Simulation summary

Compound	Space group	Case	Theory	Remark	Result
Ir(111) (clean surface)	-	Cu atom (in C5H7CuO2; bonded to 2 O, and to 3 Ir of the surface) of the adsorbed product of the step Cu(acac)2 → Cu(acac)* + acac*, coverage = 0.98/nm2	PBEsol ΔSCF on r²SCAN+rVV10 geometries	its lab check passed, but had no case like this; its calibration, in a metal, may not carry over; the product may have lower forms; less sure for a transition metal in a compound	Cu 2p3/2 BE (vs. EF, one-point calibration to experiment) 931.76 eV
hydroxyl-covered hexagonal La2O3(0001) bearing 10.0 OH groups per square nanometer	-	C atom (in C4H12N2Zr; bonded to 3 H and N; one of 4 alike) of the adsorbed product of the step O-H* + O-Zr(NMe2)3* → (O)2Zr(NMe2)2* + HNMe2 (earlier: Zr(NMe2)4 binds at O-H and loses NMe2 as HNMe2), coverage = 0.83/nm2	PBEsol ΔSCF on r²SCAN+rVV10 geometries	its lab check passed, but had no case like this; one of several forms of this termination; the surface is metastable, as it has a lower form; the product may have lower forms; a little less sure, as it converged slowly	BE(C 1s) relative to E_vac of the surface prior to adsorption (single-line experimental calibration) 289.09 eV
cubic ZnTe	-	As atom occupying a Zn lattice site, net charge +1 e	r2SCAN	-	off-centre shift of arsenic relative to the lattice site 0.00 Å
Ge-I	-	substitutional Si atom next to the O interstitial, at the measured lattice, charge 0, Cs symmetry, local vibrational mode: the 2nd highest of 4	PBEsol	-	harmonic frequency calculated in the 64-atom host supercell with one k-point 477 cm⁻¹
a-InGaZnO (In:Ga:Zn = 1:1:2)	-	O atom (bonded to 1 In and 2 Ga; to 1 In, 2 Ga and 1 Zn without the defect; 1.79 Å from the defect) at interstitial H (charge +1; as a hydroxyl; nearest metals Zn at 2.3 Å, Zn at 2.4 Å, Ga at 2.8 Å, Zn at 3.1 Å and Ga at 3.2 Å)	LAK on r²SCAN geometries	such values missed their lab check; a learned potential made the glass; the sign means little, as η is near 1	¹⁷O quadrupolar coupling constant C_Q -2.62 MHz
H-terminated Si(111) (one H per surface Si atom)	-	etch step (*Si)2SiBr2 → the surface without it + SiBr2(g) (SiBr2 leaving; once the site has reacted with 1 HBr), in-plane cell area of 1.15 nm²	transition-state theory on HSE06-D3(BJ)//r²SCAN+rVV10	r2SCAN+rVV10 missed its lab check on barriers; the products lie above the transition state; the saddle may be that of another motion	log10(k/s⁻¹) for barrier crossing at 25 °C -31.9; log10(k/s⁻¹) for barrier crossing at 250 °C -11.9; log10(k/s⁻¹) for barrier crossing at 600 °C -1.2
the gas-phase protolysis NbCl4I + HI → NbCl3I2 + HCl	-	-	ωB97M-V//ωB97X-D3(BJ)	this method missed its lab check on transition metals' reaction enthalpies	298 K reaction enthalpy 10.0 kJ mol⁻¹; reaction free energy ΔG at 100 °C and 1 bar 11.2 kJ mol⁻¹; reaction free energy ΔG at 200 °C and 1 bar 11.7 kJ mol⁻¹; reaction free energy ΔG at 300 °C and 1 bar 12.2 kJ mol⁻¹; reaction free energy ΔG at 400 °C and 1 bar 12.7 kJ mol⁻¹
H interstitial (H_i) near the interface, o-HfO2(100) on a-SiO2	-	z = 6.4 Å into a-SiO2 (z = 0 at interface 1), nearest bonded atoms 1 O at q = +1 and 1 Si at q = -1	TASK	one site in one model; shallow levels aren't counted; its depth differs with its charge	equilibrium defect charge state for EF at the orthorhombic HfO2 VBM 1 e; favored charge state at EF = EC of orthorhombic HfO2 -1 e
LiF(100)	-	ligand transfer F* + AlCl2(CH3) → Cl* + AlFCl(CH3), which hands Cl to a top Li atom (originally bonded to 5 F), 1.18 nm² cell	r²SCAN+rVV10	-	r(Cl-Li) at the TS, bond formed 2.42 Å; r(Al-F) at the TS, bond formed 1.81 Å; Al-Cl separation at the saddle point (bond broken in the reaction) 2.57 Å; length of the shortest of 5 scissile F-Li bonds in the transition-state geometry 1.81 Å; F–Li separation at the saddle point (longest of 5 bonds broken in the reaction) 3.23 Å; lower limit of the imaginary vibrational frequency at the transition state 48 cm⁻¹
Ru(10-10) surface carrying 8.7 adsorbed iodine atoms per nm², with no termination before adsorption	-	cell area 0.92 nm²	r²SCAN+rVV10	from a provisional projection; its electronic state is in doubt; r2SCAN+rVV10's magnetism here may be an artefact	pre-modification mean ICOHP of the Ru-Ru back bonds that survive, at surface Ru that becomes bonded to 1 added I -1.59 eV; mean ICOHP of the intact Ru–Ru back bonds after modification, for surface Ru bonded to 1 added I -1.54 eV
the reaction Ti(C6H6)2(g) + 2/3 Si3H8(g) → TiSi2(s) + C6H6(g) + 3 C2H2(g) + 8/3 H2(g)	-	-	ωB97M(2) with measured sublimation enthalpies and rev-vdW-DF2's formation energy of the solid	the same calculation in ωB97M-V missed its lab check	ΔH_298K for the reaction 4.12 eV
isolated Al adatom on Al(111) with in-surface W at a concentration of 1/4 ML	-	-	transition-state theory on RPBE with r²SCAN+rVV10's prefactor	not checked against measurements; the added element's arrangement is assumed; the prefactor is assumed, and may be tenfold off; only a scale, as the barrier is under 3 kT	kex per path, adatom ↔ surface atom (T = 25 °C) 1.7e+12 s⁻¹; kex per path, adatom ↔ surface atom (T = 100 °C) 2e+12 s⁻¹; kex per path, adatom ↔ surface atom (T = 250 °C) 2.4e+12 s⁻¹; kex per path, adatom ↔ surface atom (T = 400 °C) 2.7e+12 s⁻¹
IrAl/Zn0.67Mg0.33O/IrAl stack in short circuit ((0001)-oriented wurtzite film, Ir-terminated (001) electrodes)	-	abrupt-interface single-domain slab with 8 cation planes, minority cations forming ordered zigzag chains, film lattice imposed in plane on CsCl-type IrAl	r²SCAN+rVV10	this method missed its lab check; the electrode is strained by up to 6.2%; a band edge is near the Fermi level in r2SCAN+rVV10, so carriers may spill into the film; includes any change in the interface's bonding	change in the interfacial barrier EC − EF on ferroelectric switching (P away from minus toward the electrode) -0.76 eV; effective interfacial screening length -0.039 Å
TaC	Fm-3m, No. 225	randomly placed F atoms on C sites, defect-to-lattice-site ratio 12.0:100, corresponding to 24% of the carbon positions	PBEsol	the lattice partly rebuilt itself on relaxing	D_calc 13.9 g cm⁻³; volumetric strain with respect to the ideal crystal with an equal number of sites (error bar of at least 0.5 percentage points) 5.7 %
TS1 structure for attack of HF on Ti(OH)3-OTi(OH)3 (a molecular model of TiO2) leading to Ti–O cleavage in water	-	no further explicit waters, etchant at 1 mol/L, a path on which the metal first binds the new group; at this point: Ti-F forms and H transfer	ωB97M-V/SMD//B3LYP-D4	-	Ti-O Wiberg bond order (bond to the leaving group) 0.77; IAO charge on the central Ti atom 1.52 e; leaving-oxygen IAO charge -0.74 e; Wiberg bond order of the Ti–F bond being formed 0.13
a-InGaZnO (In:Ga:Zn = 10:1:1)	-	O atom (bonded to 3 In and 1 Ga; 3.78 Å from the defect) at interstitial H (charge -1; as a hydroxyl; nearest metals Zn at 2.5 Å, In at 2.6 Å, In at 2.8 Å, In at 2.9 Å and In at 3.3 Å)	HSE06 on r²SCAN geometries	such values missed their lab check; a learned potential made the glass; it may ionize in a larger cell; metals trap two of the electrons, and in HSE06 such forms are almost never as stable as charge +1	¹⁷O quadrupolar coupling constant C_Q -3.55 MHz
the reaction CH2N* → HCN* + H* on Al-terminated D023-ZrAl3(110)	-	-	RPBE//rev-vdW-DF2	not checked against measurements	ΔEr (each adsorbed species calculated separately) 0.70 eV
the transition state of the gas-phase ligand exchange MoO2F2 + SiCl4 → MoO2ClF + SiCl3F	-	singlet path	ωB97X-D3(BJ)	-	d(Si–F) of the forming bond 1.77 Å; Si–F Mayer bond order (forming bond) 0.68
fragmentation of adsorbed CH3NC(CH3)NCH2 into CH3CNCH3 and CH2N adspecies on Al-terminated Ni2Al3(10-11)	-	-	rev-vdW-DF2	a much lower path may exist	transition-state N–C bond length for the bond being broken 2.02 Å; ν_imag of the transition state (magnitude, slab frozen) 266 cm⁻¹; Q_ads^TS (Bader, net) -3.06 e; ZPE difference between transition state and initial state -0.12 eV
amorphous ternary oxide containing indium and zinc in a mole ratio of 1 to 5	-	H atom (neighbours Zn at 1.63 Å (which has 3 O), Zn at 1.64 Å (3 O); nearest O at 2.41 and 2.53 Å) at interstitial H (charge -1; as H on metal; nearest metals Zn at 1.6 Å, Zn at 1.6 Å, Zn at 2.6 Å, Zn at 2.7 Å and Zn at 2.9 Å)	r2SCAN	such values missed their lab check, which had only other elements; a learned potential made the glass; the structure isn't a minimum in HSE06; usually not the lowest form at this charge; includes a lasting rearrangement of the glass	²H C_Q 0.061 MHz; quadrupole asymmetry parameter η 0.62
additional C atom in a-W2C	-	mean over sampled cells, zero-point vibrations neglected	r2SCAN	not checked against measurements; an unconverged hop may be higher; exchange with the host's own atoms wasn't searched, and may be easier; for H in metallic glasses such barriers are mostly above the measured ones; a learned potential made the glass	solution energy plus diffusion barrier per atom, from diamond 2.38 eV; energy barrier to diffusion E_diff 2.54 eV
an extra Pt atom in hydrogenated amorphous silicon carbonitride (SiCN:H) with 39% H	-	charge -1, Fermi level at mid-gap, mean over cells' lowest sites	DD-PBE0 on r²SCAN geometries	not checked against measurements; the glass is a bond-switching model	solution energy relative to a free Pt atom -2.94 eV
amorphous InGaZnO4 of low density (5.53 g/cm³)	-	O atom (neighbours Zn at 1.88 Å (which has 3 O), Zn at 1.93 Å (4 O), In at 2.01 Å (4 O); 3.39 Å from the defect) at an O vacancy (charge +2; the missing O was bonded to 2 In and 1 Zn; nearest metals Zn at 2.8 Å, In at 2.9 Å, Zn at 3.2 Å, In at 3.3 Å and Ga at 3.6 Å), 1 eV broadening, energy scale calibrated to ZnO's measured peak	r²SCAN with a full core hole	not checked against measurements; a learned potential made the glass	absolute height of the 1st of 3 peaks in the oxygen K-edge absorption spectrum 0.98 Mb; maximum cross-section σ_max of O K-edge absorption peak 2 of 3 0.75 Mb; O K-edge absorption cross section at the 3rd of 3 peaks 0.53 Mb
zinc-blende ZnSe	F-43m, No. 216	Fe atom occupying a Zn lattice site, μ_tot(q = +1) = 5 μB, μ_tot(q = 0) = 4 μB	HSE06	-	mass-weighted atomic displacement between the relaxed +1 and 0 charge states 1.80 amu^½ Å; largest atomic displacement between the +1 and 0 charge states 0.06 Å
cleavage of SiH2(NH2)-SiH3 at its Si-Si bond by the OH⁻ anion in water, as a cluster model for silicon-rich nitride	-	1 M etchant, 3 more waters treated explicitly, associative channel	ωB97M-V/C-PCM//B3LYP-D4	this method missed its lab check	free energy of the pre-reaction complex with respect to the isolated reactants at 25 °C 31.0 kJ mol⁻¹; first transition-state free energy with respect to infinitely separated reactants (silicon–oxygen bond formation and hydrogen transfer, 25 °C) 39.9 kJ mol⁻¹; G_rel of the 1st intermediate (adduct, T = 25 °C, referenced to separated reactants) 13.1 kJ mol⁻¹; ΔG‡ of TS2 (Si–Si scission, 25 °C) measured from the separated reactants 19.8 kJ mol⁻¹; Gibbs free energy change at 25 °C from the separated reactants to the second intermediate, with the bond broken and a new group bonded to the central atom -8.3 kJ mol⁻¹; Gibbs free energy change at 25 °C from the isolated reactants to the third transition state (transfer of hydrogen) 0.6 kJ mol⁻¹
InP	F-43m, No. 216	interstitial H at the In core of the 30° Shockley partial, Burgers vector 1/6⟨112⟩, line along ⟨110⟩, glide plane (111), core structure: glide set, with its core atoms paired along the line, one defect per 16.7 Å of line	dielectric-dependent r²SCAN hybrid on r²SCAN geometries	the same calculation in r2SCAN missed its lab check in Si; includes the potential of a charged line, which depends on the cell	defect–dislocation binding energy for q = +1, positive for attraction 1.29 eV
amorphous ternary oxide containing gallium and zinc in a mole ratio of 1 to 5	-	Zn atom (bonded to 4 O; 3.56 Å from the defect) at an O vacancy holding one H (charge +1; as H on metal; the missing O was bonded to 5 Zn; nearest metals Zn at 1.9 Å, Zn at 2.3 Å, Zn at 2.3 Å, Zn at 2.4 Å and Zn at 2.7 Å)	r2SCAN	such values missed their lab check; a learned potential made the glass	⁶⁷Zn quadrupole coupling C_Q (eQV_zz/h) -21.6 MHz; quadrupole asymmetry parameter η 0.45
Rh(100) with adsorbed CHCHCCH(O)CH2CH2CC	-	-	rev-vdW-DF2	-	d(C_ads–Rh_surf), shortest 1.99 Å; d(O_ads–Rh_surf), shortest 2.08 Å; maximum C–C bond distance in the adsorbate 1.56 Å; d(C–O) in the adsorbate 1.44 Å
amorphous ternary oxide containing indium and gallium in a mole ratio of 1 to 2	-	O atom (bonded to 1 In and 3 Ga; 2.41 Å from the defect) at interstitial H (charge +1; as a hydroxyl; nearest metals Ga at 2.4 Å, Ga at 2.5 Å, In at 2.5 Å, Ga at 2.6 Å and In at 2.8 Å)	HSE06 on r²SCAN geometries	such values missed their lab check; a learned potential made the glass	¹⁷O quadrupolar coupling constant C_Q 2.71 MHz
amorphous ternary oxide containing indium and zinc in a mole ratio of 1 to 1	-	In atom (bonded to 6 O at 2.14 to 2.53 Å), pristine, quenched model 7	HSE06 on r²SCAN geometries	such values missed their lab check, which had only other elements; a learned potential made the glass	C_Q(¹¹⁵In) 242 MHz
a-Ga2O3	-	Ga atom (bonded to 4 O at 1.81 to 1.93 Å), pristine, quenched model 5	r2SCAN	such values missed their lab check; a learned potential made the glass	C_Q (e²qQ/h) of ⁷¹Ga 30.8 MHz; quadrupole asymmetry parameter η 0.35
H substituting for one Si atom at a depth of 2.3 Å in Mo/Si-terminated tetragonal MoSi2(110)	-	side-of-vacancy site for H, vacancy formation energy included	BEEF-vdW on rescaled rev-vdW-DF2 geometries	the same calculation in rev-vdW-DF2 missed its lab check on pure metals	substitutional formation energy of H on the Si site relative to ½ H2(g) and bulk Si 2.83 eV; solute segregation energy (zero at the corresponding site 4.5 Å deep, negative where this site is more stable) 0.34 eV